[r2SCAN+rVV10] Ba4Sb2Te in Pnma, (001) surface: surface energy = 0.5 J/m2
[r²SCAN] Heusler Pd2LiSi(110): surface energy = 1.0 J/m2
[r²SCAN] RhVO4 in Cmcm, (001) surface: surface energy = 1.3 J/m2
[r²SCAN] monoclinic ZnLa2P4(10-1) in P21: surface energy = 0.7 J/m2
[r²SCAN] Dy12TiSi11O41 in Cm, (010) surface: surface energy = 1.4 J/m2
[r²SCAN] trigonal Sn6NbZr3Y6(10-10) in P312: surface energy = 1.3 J/m2
[r2SCAN+rVV10] inverse perovskite Ba3SiO(001): surface energy = 0.4 J/m2
[r2SCAN+rVV10] triclinic W2NiLa6O13Cl5(10-1) in P-1: surface energy = 0.9 J/m2
[r²SCAN] RhSi in P63/mmc, (10-11) surface: surface energy = 1.1 J/m2
[r²SCAN] tetragonal OsHoSr2O6(121) in I4/m (remark: may be polar): surface energy = 1.5 J/m2
[r²SCAN] cubic Pd16Sc6Ge7(111) in Fm-3m: surface energy = 1.4 J/m2
[r²SCAN] monoclinic NbSnO4(010) in Cm: surface energy = 0.6 J/m2